Calculated properties

We ran HSE06+SOC on InAs0.375Sb0.625/In0.625Al0.375Sb on InAs0.375Sb0.625(001) (remark: a layer has next to no gap) and found that its electron barrier from the first layer into the second is 0.805 eV, its hole barrier from the first layer into the second is -0.007 eV, its theoretical first layer's gap is -0.027 eV and its theoretical second layer's gap is 0.772 eV.

When the junction between In₀.₁₂₅Al₀.₅Ga₀.₃₇₅N and AlGaN (Al content 12.5%) on a (0001) GaN substrate is calculated with HSE06+SOC, the electron barrier from the first layer into the second is -0.031 eV, the theoretical first layer's gap is 3.509 eV and the theoretical second layer's gap is 3.466 eV.

We ran HSE06+SOC on the junction between AlGaP (Al content 87.5%) and GaP on a (001) GaP substrate and found that its electron barrier from the first layer into the second is 0.534 eV, its hole barrier from the first layer into the second is -0.519 eV, its theoretical first layer's gap is 2.203 eV and its theoretical second layer's gap is 2.218 eV.

We ran HSE06+SOC on the junction between InGaN (In content 12.5%) and AlGaN (Al content 12.5%) on a (101̄0) GaN substrate and found that its electron barrier from the first layer into the second is 0.421 eV, its theoretical first layer's gap is 2.769 eV and its theoretical second layer's gap is 3.418 eV.

We ran a dielectric-dependent hybrid+SOC on β-Al0.25In0.5Ga1.25O3/β-Al0.5In0.5GaO3 on β-Ga2O3(010) and found that its electron barrier from the first layer into the second is 0.172 eV, its theoretical first layer's gap is 4.582 eV and its theoretical second layer's gap is 4.691 eV.

We ran HSE06+SOC on Si0.3125Ge0.6875/Si0.125Ge0.875 on Ge(110) and found that its electron barrier from the first layer into the second is -0.005 eV, its hole barrier from the first layer into the second is -0.121 eV, its theoretical first layer's gap is 0.893 eV and its theoretical second layer's gap is 0.767 eV.

We ran HSE06+SOC on the junction between InAsP (P content 87.5%) and InAlAs (In content 68.75%) on a (001) InP substrate and found that its electron barrier from the first layer into the second is 0.026 eV, its hole barrier from the first layer into the second is -0.257 eV, its theoretical first layer's gap is 1.234 eV and its theoretical second layer's gap is 1.003 eV.

When In0.6875Ga0.3125Sb/In0.9375Al0.0625Sb on InSb(001) is calculated with HSE06+SOC (remark: a layer has next to no gap), the electron barrier from the first layer into the second is 0.183 eV, the hole barrier from the first layer into the second is 0.105 eV, the theoretical first layer's gap is -0.128 eV and the theoretical second layer's gap is 0.160 eV.

When the junction between β-Ga2O3 and β-(Al0.625Ga0.375)2O3 on a (010) β-(Al0.625Ga0.375)2O3 substrate is calculated with a dielectric-dependent hybrid+SOC, the electron barrier from the first layer into the second is 1.412 eV, the theoretical first layer's gap is 5.260 eV and the theoretical second layer's gap is 6.737 eV.

When the junction between In₀.₅₆₂₅Ga₀.₄₃₇₅As₀.₀₆₂₅P₀.₉₃₇₅ and In₀.₂₅Al₀.₇₅As₀.₈₁₂₅P₀.₁₈₇₅ on a (001) GaAs substrate is calculated with HSE06+SOC, the electron barrier from the first layer into the second is 0.095 eV, the hole barrier from the first layer into the second is -0.006 eV, the theoretical first layer's gap is 1.766 eV and the theoretical second layer's gap is 1.855 eV.

When the junction between LaAl₀.₅Sc₀.₅O₃ and KNbO₃ on a (001) NaTa₀.₇₅Nb₀.₂₅O₃ substrate is calculated with a dielectric-dependent hybrid+SOC (remark: this method failed a lab check: barrier for electrons), the electron barrier from the first layer into the second is -3.537 eV.

When MgSe/Hg0.6875Mg0.3125Se on CdS0.375Se0.625(001) is calculated with HSE06+SOC, the electron barrier from the first layer into the second is -1.783 eV, the hole barrier from the first layer into the second is -0.959 eV, the theoretical first layer's gap is 3.445 eV and the theoretical second layer's gap is 0.702 eV.

We ran HSE06+SOC on In0.625Al0.375As/InP on InP(110) and found that its electron barrier from the first layer into the second is -0.075 eV, its hole barrier from the first layer into the second is 0.297 eV, its theoretical first layer's gap is 1.162 eV and its theoretical second layer's gap is 1.384 eV.

We ran HSE06+SOC on the junction between InAlSb (In content 68.75%) and InSb on a (001) InSb substrate and found that its electron barrier from the first layer into the second is -0.314 eV, its hole barrier from the first layer into the second is -0.057 eV, its theoretical first layer's gap is 0.448 eV and its theoretical second layer's gap is 0.077 eV.

We ran HSE06+SOC on the junction between Ge and Hg₀.₅Zn₀.₅S₀.₈₇₅Se₀.₁₂₅ on a (110) GaAs substrate (remark: this method failed a lab check: barrier for electrons) and found that its electron barrier from the first layer into the second is -0.523 eV.

When the junction between Ge and InAlAs (In content 6.25%) on a (110) Ge substrate is calculated with HSE06+SOC (remark: this method failed a lab check: barrier for electrons), the electron barrier from the first layer into the second is 0.022 eV.

When the junction between GaPSb (Sb content 62.5%) and InP on a (001) InP substrate is calculated with HSE06+SOC, the electron barrier from the first layer into the second is -0.406 eV, the hole barrier from the first layer into the second is 0.811 eV, the theoretical first layer's gap is 0.979 eV and the theoretical second layer's gap is 1.384 eV.

When the junction between CdMgS (Cd content 25%) and In₀.₃₁₂₅Ga₀.₆₈₇₅P₀.₈₇₅Sb₀.₁₂₅ on a (110) Ge substrate is calculated with HSE06+SOC (remark: this method failed a lab check: barrier for electrons), the electron barrier from the first layer into the second is 0.069 eV.

When the junction between ZnSSe (Se content 87.5%) and ZnSTe (Te content 43.75%) on a (001) GaAs substrate is calculated with HSE06+SOC, the electron barrier from the first layer into the second is 0.319 eV, the hole barrier from the first layer into the second is -0.481 eV, the theoretical first layer's gap is 2.362 eV and the theoretical second layer's gap is 2.200 eV.

When In0.75Ga0.25As0.875P0.125/InP on InP(001) is calculated with HSE06+SOC, the electron barrier from the first layer into the second is 0.372 eV, the hole barrier from the first layer into the second is 0.447 eV, the theoretical first layer's gap is 0.565 eV and the theoretical second layer's gap is 1.384 eV.

When the junction between In₀.₅₆₂₅Al₀.₄₃₇₅As₀.₀₆₂₅P₀.₉₃₇₅ and InGaP (In content 75%) on a (001) GaAs substrate is calculated with HSE06+SOC, the electron barrier from the first layer into the second is -0.315 eV, the hole barrier from the first layer into the second is -0.256 eV, the theoretical first layer's gap is 2.186 eV and the theoretical second layer's gap is 1.615 eV.

We ran a dielectric-dependent hybrid+SOC on the junction between β-(Al0.375Ga0.625)2O3 and β-(Al0.125Ga0.875)2O3 on a (2̄01) β-(Al0.125Ga0.875)2O3 substrate and found that its electron barrier from the first layer into the second is -0.407 eV, its theoretical first layer's gap is 5.817 eV and its theoretical second layer's gap is 5.306 eV.

We ran HSE06+SOC on Al0.0625Ga0.9375N/In0.125Ga0.875N on GaN(10−10) and found that its electron barrier from the first layer into the second is -0.367 eV, its theoretical first layer's gap is 3.323 eV and its theoretical second layer's gap is 2.769 eV.

When CaTiO3/LaGaO3 on LaAlO3(001) is calculated with a dielectric-dependent hybrid+SOC (remark: this method failed a lab check: barrier for electrons), the electron barrier from the first layer into the second is 1.440 eV.

When the junction between In₀.₅₆₂₅Al₀.₁₈₇₅Ga₀.₂₅P and GaAs on a (001) GaAs substrate is calculated with HSE06+SOC, the electron barrier from the first layer into the second is -0.245 eV, the hole barrier from the first layer into the second is -0.536 eV, the theoretical first layer's gap is 2.085 eV and the theoretical second layer's gap is 1.304 eV.

We ran HSE06+SOC on InAs0.125P0.875/In0.625Ga0.375As on InP(001) and found that its electron barrier from the first layer into the second is -0.316 eV, its hole barrier from the first layer into the second is -0.382 eV, its theoretical first layer's gap is 1.234 eV and its theoretical second layer's gap is 0.536 eV.

When the junction between InAs and InAsP (P content 56.25%) on a (001) InP substrate is calculated with HSE06+SOC, the electron barrier from the first layer into the second is 0.273 eV, the hole barrier from the first layer into the second is 0.305 eV, the theoretical first layer's gap is 0.319 eV and the theoretical second layer's gap is 0.896 eV.

We ran HSE06+SOC on the junction between ZnSTe (Te content 56.25%) and Hg₀.₆₈₇₅Mg₀.₃₁₂₅S₀.₉₃₇₅Se₀.₀₆₂₅ on a (110) InP substrate and found that its electron barrier from the first layer into the second is -1.233 eV, its hole barrier from the first layer into the second is 0.689 eV, its theoretical first layer's gap is 1.800 eV and its theoretical second layer's gap is 1.257 eV.

When the junction between Si₀.₄₃₇₅Ge₀.₅₃₁₂₅Sn₀.₀₃₁₂₅ and Ge on a (001) Si₀.₂₅Ge₀.₇₅ substrate is calculated with HSE06+SOC, the electron barrier from the first layer into the second is 0.172 eV, the hole barrier from the first layer into the second is -0.355 eV, the theoretical first layer's gap is 0.886 eV and the theoretical second layer's gap is 0.704 eV.

We ran HSE06+SOC on In0.5Al0.5As0.625P0.375/InAs0.375P0.625 on InP(001) and found that its electron barrier from the first layer into the second is -0.565 eV, its hole barrier from the first layer into the second is -0.158 eV, its theoretical first layer's gap is 1.678 eV and its theoretical second layer's gap is 0.956 eV.

We ran HSE06+SOC on the junction between SiGe (Ge content 50%) and SiGe (Ge content 68.75%) on a (001) Si₀.₇₅Ge₀.₂₅ substrate and found that its electron barrier from the first layer into the second is 0.067 eV, its hole barrier from the first layer into the second is -0.198 eV, its theoretical first layer's gap is 0.902 eV and its theoretical second layer's gap is 0.771 eV.

We ran HSE06+SOC on GaAs/GaAs0.75P0.1875Sb0.0625 on GaAs(001) and found that its electron barrier from the first layer into the second is 0.050 eV, its hole barrier from the first layer into the second is -0.023 eV, its theoretical first layer's gap is 1.304 eV and its theoretical second layer's gap is 1.331 eV.